DFT results

DFT-PBEsol predicts that neutral He at an interstitial site (He(i)) in plutonium(III) chloride (No. 176) (24-atom cell) has a net spin magnetisation per cell of 30 μ_B and a highest spin magnetic moment among all atomic sites of 4.734 μ_B.
rVV10 gives a Na-on-Sr substitution (Na(Sr)) in SrBi2O4 (No. 12) (1 in 4) a net spin magnetisation per cell of 1 μ_B and a highest spin magnetic moment among all atomic sites of 0.340 μ_B.
DFT-PBEsol predicts that a Co-on-Fe substitution (Co(Fe)) (site 2 of 3) in Li4NbFe3O12 (No. 3) (1 in 6) (remark: not the ground state) has a net spin magnetisation per cell of 17 μ_B and a highest spin magnetic moment among all atomic sites of 2.129 μ_B.
DFT-PBEsol gives a neutral missing Zn atom (v(Zn)) in YZnGeN3 (No. 9) (36-atom cell) a net spin magnetisation per cell of 2 μ_B and a highest spin magnetic moment among all atomic sites of 0.457 μ_B.
DFT-PBEsol gives a Re-on-Nb substitution (Re(Nb)) in ζ-niobia (1 in 8) a net spin magnetisation per cell of 2 μ_B.
r2SCAN+D3(BJ)-ATM gives a P-on-O substitution (P(O)) (site 2 of 3) in KLaTi2O6 (No. 44) (1 in 24) a net spin magnetisation per cell of 1 μ_B and a highest spin magnetic moment among all atomic sites of 0.472 μ_B.
BEEF-vdW predicts that an As-on-S substitution (As(S)) in Ag2HgSnS2Se2 (No. 42) (25% As) (remark: doubtful) has a net spin magnetisation per cell of 0.000 μ_B and a highest spin magnetic moment among all atomic sites of 0.000 μ_B.
DD-r2SCANH predicts that a neutral Mg vacancy (next to 4 S) in Mg3Cd3S5Te (Cm) (36-atom cell) (remark: doubtful) has a net spin magnetisation per cell of 2 μ_B.
DFT-PBEsol predicts that a Cs-on-Ba substitution (Cs(Ba)) (site 2 of 2) in Ba4CoTaO8 (No. 65) (1 in 12) has a net spin magnetisation per cell of 4.997 μ_B and a highest spin magnetic moment among all atomic sites of 1.814 μ_B.
r2SCAN+D3(BJ)-ATM predicts that a P-on-Se substitution (P(Se)) (5-fold site) in barium triselenide (No. 63) (1 in 24) has a net spin magnetisation per cell of 1 μ_B and a highest spin magnetic moment among all atomic sites of 0.314 μ_B.
DD-r2SCANH gives a Ge-on-Ta substitution (Ge(Ta)) in M-yttrium orthotantalate (No. 15) (1 in 4) a net spin magnetisation per cell of 1 μ_B and a highest spin magnetic moment among all atomic sites of 0.282 μ_B.
DFT-r2SCAN predicts that a neutral F vacancy (site 1 of 3) in MgMoF5 (C2/c) (28-atom cell) (remark: not the ground state; doubtful: the run may have ended in a false, metastable or unconverged electronic or spin state) has a net spin magnetisation per cell of 11 μ_B.
DFT (LDA) predicts that a Sb-on-S substitution (Sb(S)) (next to 2 In and 1 Sc) in ScInS3 (No. 9) (1 in 18) has a net spin magnetisation per cell of 0.943 μ_B and a highest spin magnetic moment among all atomic sites of 0.220 μ_B.
DFT (LDA) predicts that a neutral missing In atom (v(In)) (next to 1 In and 3 Se) in In2GaSe3 (No. 12) (36-atom cell) has a net spin magnetisation per cell of 1 μ_B and a highest spin magnetic moment among all atomic sites of 0.488 μ_B.
DFT-r2SCAN gives a Li-on-Ni substitution (Li(Ni)) in CdNiC2O6 (No. 148) (1 in 7) a net spin magnetisation per cell of 11 μ_B and a highest spin magnetic moment among all atomic sites of 1.652 μ_B.
MS2 predicts that As substituting for S (5-fold site) in Ba2SiO2S2 (P21/m) (1 in 8) has a net spin magnetisation per cell of 1 μ_B and a highest spin magnetic moment among all atomic sites of 0.339 μ_B.
DFT-HSE06 gives F substituting for O (5-fold site) in Li2SrTa2O7 (I4/mmm) (1 in 14) (remark: doubtful) a net spin magnetisation per cell of 0.000 μ_B and a highest spin magnetic moment among all atomic sites of 0.000 μ_B.
EV93 predicts that a neutral missing Ta atom (v(Ta)) (site 1 of 2) in LaAlTa2O8 (No. 8) (24-atom cell) (remark: doubtful: the moment doesn't fit the electron count, so bands are partly filled on this k-mesh) has a net spin magnetisation per cell of 1.92 μ_B and a highest spin magnetic moment among all atomic sites of 0.788 μ_B.
rMS-RPBEl predicts that Pb substituting for Ga in Sr3Ga3Ge2TaO14 (P321) (1 in 6) has a net spin magnetisation per cell of 0.999 μ_B and a highest spin magnetic moment among all atomic sites of 0.260 μ_B.
DFT-r2SCAN gives Ge substituting for P (site 1 of 2) in BaCoP2O7 (P-1) (1 in 12) a net spin magnetisation per cell of 19 μ_B and a highest spin magnetic moment among all atomic sites of 2.754 μ_B.
DFT-PBEsol predicts that a neutral missing Sc atom (v(Sc)) (site 2 of 3) in YSc3In2N6 (No. 5) (36-atom cell) (remark: doubtful: the moment doesn't fit the electron count, so bands are partly filled on this k-mesh) has a net spin magnetisation per cell of 2.603 μ_B and a highest spin magnetic moment among all atomic sites of 0.274 μ_B.
vdW-DF2 predicts that an Au-on-Zn substitution (Au(Zn)) (next to 4 Se) in HgZnSeTe (No. 115) (1 in 8) (remark: doubtful) has a net spin magnetisation per cell of 0.006 μ_B and a highest spin magnetic moment among all atomic sites of 0.000 μ_B.
DFT-r2SCAN predicts that a Bi-on-Te substitution (Bi(Te)) (next to 4 Cd) in Cd2Zn2SeTe3 (No. 115) (1 in 12) (remark: doubtful) has a net spin magnetisation per cell of 0.333 μ_B and a highest spin magnetic moment among all atomic sites of 0.104 μ_B.
PBEsol+D3 gives a neutral Sb vacancy (site 3 of 3) in InAl3PSb3 (Pmm2) (32-atom cell) (remark: doubtful) a net spin magnetisation per cell of 0.406 μ_B and a highest spin magnetic moment among all atomic sites of 0.116 μ_B.